DFT results

According to DFT-LDA, CsCl-type NaI has an electron band mass of 0.23 m_e. According to WC, monoclinic Al2 As1 Ga1 Sb2 (Cm, monoclinic) has an electron band mass of 0.18 m_e. According to PBE+D3(BJ), orthorhombic O1 Sn1 (Pmn21, orthorhombic) (-2% uniaxial strain parallel to [001]) has an electron band mass of 0.31 m_e. At the PBE+D3(BJ) level, Ga2AlB3N6 (P-6) shows an electron band mass of 0.47 m_e.